Crystal & Space group & System & Functional & DOS near E$_{F}$ (about ±0.4 eV) [states/eV per atom] & Spin polarization ratio near the Fermi energy [%] & Total spin magnetic moment of the cell [Bohr magnetons] & Maximum local spin moment [Bohr magnetons] \\
\hline
MoVS3Te & P-6m2 & neutral S vacancy (site 3 of 3), 36-atom cell & DFT (LDA) & 0.474 & 2.04 & 2.662 & 0.512 \\